At the r2SCAN+U level, La<sub>5</sub>MnOs<sub>3</sub>O<sub>16</sub> (P-1, triclinic) shows a 5d orbital population per Os atom (occupied states) of 5.3, an occupied Os 5d band center relative to the valence band maximum of -4.74 eV, a 2p orbital population per O atom (occupied states) of 4.8 and an occupied O 2p band center relative to the valence band maximum of -3.66 eV.